First-principles data

1. Ba2 Cu3 O5 in Cmmm: optPBE-vdW DOS near E_F (about ±0.2 eV) 0.337 states/eV per atom
2. Nb2 Se3 in P3m1, 2D sheet, 1-layer-thick film: DFT (LDA) DOS near E_F (about ±0.2 eV) 0.483 states/eV per atom
3. Au4 In1 Mg1 Sc2, (11-20) surface slab, parent-cubic {110} orientation, with a thickness of about 12 Å: optPBE-vdW DOS near E_F (about ±0.2 eV) 0.561 states/eV per atom
4. SrPt2InSb in P21/m, (100) surface, 9.4 Å film: rev-vdW-DF2 DOS near E_F (about ±0.2 eV) 0.497 states/eV per atom
5. SrRh2Ga2 in P4/nmm, (100) surface, 4.3 Å film: optB88-vdW (remark: doubtful) DOS near E_F (about ±0.2 eV) 0.414 states/eV per atom
6. Ru1 Si1 Y1 in P4/nmm, (100) face, 6.2 Å thin film: r2SCAN+SOC DOS near E_F (about ±0.2 eV) 0.692 states/eV per atom
7. Ca4 In1 Zn3 in I4/mmm, (100) face, 10.4 Å thin film: N12 (remark: doubtful) DOS near E_F (about ±0.2 eV) 0.644 states/eV per atom
8. Al2 Mo1 Rh3 in P4/mmm: r2SCAN-L DOS near E_F (about ±0.2 eV) 0.397 states/eV per atom
9. CaScSe2 in R-3m, (11-20) surface, 3.9 Å film: DFT-r2SCAN DOS near E_F (about ±0.2 eV) 0.964 states/eV per atom
10. Ir4 Ru1 Y5 in P4/mmm, (110) face, 4.8 Å thin film: DFT-r2SCAN (remark: doubtful) DOS near E_F (about ±0.2 eV) 0.478 states/eV per atom
11. Bi1 Pd3 in Pmma, (100) face, 16.4 Å thin film: HSE12 DOS near E_F (about ±0.2 eV) 0.349 states/eV per atom
12. Ag1 Cu9 in C2/m, (010) face, 7.2 Å thin film: optPBE-vdW (remark: doubtful) DOS near E_F (about ±0.2 eV) 0.310 states/eV per atom
13. Au5 Sn1 Y6 in Cmmm, (010) face, 7.6 Å thin film: DFT-r2SCAN DOS near E_F (about ±0.2 eV) 0.684 states/eV per atom
14. LaRhNiSnAs in P4/nmm: DFT-HSE06 DOS near E_F (about ±0.2 eV) 0.412 states/eV per atom
15. Cu2 Ge2 U1 in I4/mmm, (100) face, 4.0 Å thin film: DFT-r2SCAN DOS near E_F (about ±0.2 eV) 0.489 states/eV per atom, spin polarisation near the Fermi level 42.94 %, maximum site-projected spin moment 2.643 μ_B
16. Sc5HfN4 in C2/m, (100) surface, 20.2 Å film: DFT-r2SCAN DOS near E_F (about ±0.2 eV) 0.443 states/eV per atom